DFT results

crystal & symmetry & system & method & remark & minimum principal component of the elastic dipole tensor for q = 0 (positive = expansive) [eV] & intermediate principal elastic dipole component, charge 0 (sign convention: positive = expansive) [eV] & elastic dipole tensor, max. principal value (q = 0, > 0 for expansion) [eV] \\
\hline
4H-carborundum & P6$_{3}$mc & sulfur atom occupying a carbon lattice site neighboring a fluorine interstitial, energetically preferred configuration in each charge state & DFT (r2SCAN) & not checked against measurements & 24.9 & 25.3 & 26.1 \\
theta-Al2O3 & C2/m & interstitial He, in the lowest form on its migration path & hybrid DFT (HSE06) & not checked against measurements & 2.7 & 5.1 & 7.9 \\